DFT results

Calculations on CdAlSbTe (#160) with PET-OMAD-S (machine-learned potential) yield a bulk modulus of 44 GPa.

With PET-MAD-S 1.6 (machine-learned potential), we obtain for ordered Mg0.5Cd0.5Te0.75S0.25 (#6) a bulk modulus of 22 GPa.

Calculations on InGaBAlAs4 (#6) with PET-OMAD-S (machine-learned potential) yield a bulk modulus of 70 GPa.

With DFT (PBEsol), we obtain for BaSr2GaO (P4/mmm) a bulk modulus of 41 GPa.

Calculations on Nb4SeS3 (P-6m2) with DFT (PBEsol) yield a bulk modulus of 184 GPa.

With PET-OMat-S (machine-learned potential), we obtain for ordered In0.6Al0.4P0.8Sb0.2 (#44) a bulk modulus of 60 GPa.

With HSE06 hybrid DFT, we obtain for Sc2RhPt (#123) a bulk modulus of 150 GPa.

Calculations on Li5Pt (#123) with DFT (PBEsol) yield a bulk modulus of 24 GPa.